Calculated properties

1. amorphous InGaZnO₄ cooled from the melt at 270 K/ps, O atom (bonded to 3 In and 1 Ga; 3.62 Å from the defect) at an O vacancy (charge +2; the missing O was bonded to 1 In, 1 Ga and 2 Zn; nearest metals In at 2.2 Å, Ga at 2.4 Å, Zn at 2.4 Å, Zn at 2.5 Å and In at 3.6 Å): LAK on r²SCAN geometries (remark: such values missed their lab check; a learned potential made the glass) ¹⁷O C_Q 2.36 MHz